crystal & space group & case & functional & result \\
\hline
cubic RhCoAl$_2$ & Fm$\bar{3}$m & Co-site Ga, 1 in 8 & r2SCAN & lattice parameter a 5.856 Å; mean dopant-site bond length (CN = 8) 2.613 Å; change in cell volume per atom 1.952 % \\
tetragonal AuCu$_2$SbS$_4$ & I$\bar{4}$2m & - & r2SCAN & lattice parameter a 5.525 Å; unit-cell edge length c 10.82 Å \\
trigonal CaInGaF$_6$ & P312 & In-site Mg, 16.7% Mg & PBEsol & lattice parameter a 5.657 Å; unit-cell edge length c 5.224 Å; mean dopant-site bond length (CN = 6) 2.182 Å; change in cell volume per atom -6.895 % \\
trigonal RhCu$_2$ & P$\bar{3}$m1 & Rh-site Fe, 1 in 9 & r2SCAN & lattice parameter a 2.606 Å; unit-cell edge length c 6.294 Å; mean dopant-site bond length (CN = 12) 2.601 Å; change in cell volume per atom -0.526 % \\
TiNb3CN3 & R3m & - & PBEsol & lattice parameter a 3.083 Å; unit-cell edge length c 30.22 Å; density ρ 7.620 g/cm3; mean nearest-neighbour (NN) spacing 2.152 Å; minimum interatomic distance 2.087 Å \\
hexagonal Sc$_3$CoIn$_3$Ge$_2$ & P$\bar{6}$2m & - & r2SCAN & lattice parameter a 7.038 Å; unit-cell edge length c 4.030 Å; density ρ 6.566 g/cm3; mean nearest-neighbour (NN) spacing 2.712 Å; minimum interatomic distance 2.649 Å \\
orthorhombic YCo$_2$In & Pmma & In-site Ag, 1 in 8 & r2SCAN & lattice parameter a 4.964 Å; length of lattice vector b 3.998 Å; unit-cell edge length c 7.272 Å; mean dopant-site bond length (CN = 4) 2.867 Å; change in cell volume per atom -0.583 % \\
cubic TiRh$_7$ & Fm$\bar{3}$m & - & r2SCAN & lattice parameter a 7.617 Å \\
Nb2Rh9Zn & P4/mmm & Ti substituting for Nb, 12.5% Ti & r2SCAN & lattice parameter a 3.848 Å; unit-cell edge length c 11.49 Å; mean dopant-site bond length (CN = 12) 2.709 Å; change in cell volume per atom -0.302 % \\
Ta3TiC4 & I4/mmm & Zr substituting for Ti, 1 in 4 & r2SCAN & lattice parameter a 4.462 Å; unit-cell edge length c 8.905 Å; mean dopant-site bond length (CN = 6) 2.276 Å; change in cell volume per atom 1.427 % \\
triclinic CrRh$_2$Se$_4$ & P$\bar{1}$ & - & r2SCAN & lattice parameter a 3.669 Å; length of lattice vector b 6.510 Å; unit-cell edge length c 6.695 Å \\
Ba2Y2Ge2O & I4/mmm & P substituting for O, 1 in 5 & r2SCAN & lattice parameter a 4.800 Å; unit-cell edge length c 17.43 Å; mean dopant-site bond length (CN = 4) 2.584 Å; change in cell volume per atom 3.923 % \\
orthorhombic HfCrSi & Pnma & Hf-site Ta, 1 in 8 & r2SCAN & lattice parameter a 6.667 Å; length of lattice vector b 3.413 Å; unit-cell edge length c 7.813 Å; mean dopant-site bond length (CN = 5) 2.649 Å; change in cell volume per atom -1.097 % \\
Zr3Ta2WC6 & P1 & - & PBEsol & lattice parameter a 3.204 Å; length of lattice vector b 6.410 Å; unit-cell edge length c 7.144 Å \\
tetragonal Ag$_6$Cu & I4/mmm & Ag-site Cd (site 1 of 3), 1 in 30 & r2SCAN & lattice parameter a 2.888 Å; unit-cell edge length c 27.73 Å; mean dopant-site bond length (CN = 12) 2.920 Å; change in cell volume per atom 0.485 % \\
Hf2MoPtSi2 & Pmc21 & Ge substituting for Si (site 1 of 2), 1 in 8 & r2SCAN & lattice parameter a 3.994 Å; length of lattice vector b 7.660 Å; unit-cell edge length c 6.463 Å; mean dopant-site bond length (CN = 9) 2.728 Å; change in cell volume per atom 0.809 % \\
orthorhombic HfCoSi & Pnma & Hf-site Nb, 1 in 8 & r2SCAN & lattice parameter a 6.335 Å; length of lattice vector b 3.786 Å; unit-cell edge length c 7.042 Å; mean dopant-site bond length (CN = 16) 2.936 Å; change in cell volume per atom -0.982 % \\
monoclinic Y$_4$AsPSe$_2$ & P2/m & - & r2SCAN & lattice parameter a 7.032 Å; length of lattice vector b 4.057 Å; unit-cell edge length c 7.104 Å \\
monoclinic RhAu$_2$Bi$_4$ & C2/m & - & r2SCAN & lattice parameter a 10.60 Å; length of lattice vector b 8.809 Å; unit-cell edge length c 9.118 Å \\
monoclinic MnCo$_4$Pd & P2/m & - & PBEsol & lattice parameter a 4.370 Å; length of lattice vector b 2.565 Å; unit-cell edge length c 6.202 Å; density ρ 9.489 g/cm3; mean nearest-neighbour (NN) spacing 2.440 Å; lattice angle β of the conventional cell 91.15 ° \\
Fe3Al & Fm-3m & Pb substituting for Al, 25% Pb & r2SCAN & lattice parameter a 5.886 Å; mean dopant-site bond length (CN = 8) 2.642 Å; change in cell volume per atom 5.175 % \\
TaRhCo4 & F-43m & Sc substituting for Ta, 1 in 4 & r2SCAN & lattice parameter a 6.678 Å; mean dopant-site bond length (CN = 16) 2.829 Å; change in cell volume per atom 0.865 % \\
Hf6BGe2 & P31m & - & r2SCAN & lattice parameter a 7.283 Å; unit-cell edge length c 3.566 Å \\
monoclinic WMoSSe$_3$ & P2$_1$/m & - & r²SCAN+D3(BJ) & lattice parameter a 5.655 Å; length of lattice vector b 3.268 Å; unit-cell edge length c 12.93 Å \\